{"formula": "reaction MoCp(CO)2(NO)* → MoCp(CO)2* + NO* on Mo(321) precovered with 6.6 CO per nm²", "case": "1.67 nm² cell", "xc": "harmonic transition-state theory on r2SCAN+rVV10//rev-vdW-DF2", "remark": "the same calculation in rev-vdW-DF2 missed its lab check on clean surfaces' barriers; the saddle has no imaginary mode on a rigid slab; the layer rearranges into a higher form than its reference, and a lower one may exist; may be too fast, as any rise to the separated fragments isn't counted", "log10 k_fwd (s⁻¹) at 200 °C": 3.0, "log10 k_fwd (s⁻¹) at 300 °C": 4.7, "log10 k_fwd (s⁻¹) at 400 °C": 6.0, "log10 of the reactive sticking coefficient at 300 °C, neglecting site blocking by the layer": 0.0}